{"formula": "ClOV", "case": "two-dimensional crystal", "xc": "DFT-PBE", "E_vac − E_F [eV]": 5.26}
{"formula": "Sn3SiC4", "sg": "P-43m", "xc": "MACE-MPA-0+D3(BJ) (machine-learned potential)", "G_VRH [GPa]": 65.90, "Hill-averaged Young's modulus [GPa]": 175.3, "highest Gamma-point phonon wavenumber of the calculated cell [cm⁻¹]": 641.7, "alloy formation enthalpy from the F-43m parent compounds SiC and SnC [meV/atom]": 21.14, "Poisson's ratio (Hill)": 0.330, "Vickers hardness H_V from an empirical formula [GPa]": 9.951}
{"formula": "NiCuAl3", "sg": "P3m1", "case": "(11-20) surface, 4.1 Å film", "xc": "DFT-PBE", "electronic DOS in a window of about ±0.2 eV centered on the Fermi energy [states/eV per atom]": 0.480}
{"formula": "L10 PdPt", "sg": "P4/mmm", "case": "(101) surface, 9.0 Å film", "xc": "EAM (force field)", "E_surf [J/m^2]": 1.90}